Calculated properties

Within HSE06, RbMg4P2Bi in R-3m is found to have a computed minimum direct band gap of 1.499 eV and a directionally averaged hole effective mass (harmonic mean) of 0.225 m₀. SrPbSe2 in P4/mmm was studied in HSE06, where its computed minimum direct band gap equals 1.344 eV. Within DD-r²SCANH, HfSn2S6 in R-3 is found to have a computed minimum direct band gap of 2.207 eV. Mg3Sb2O8 in R-3m was studied in HSE06, where its computed minimum direct band gap equals 3.217 eV.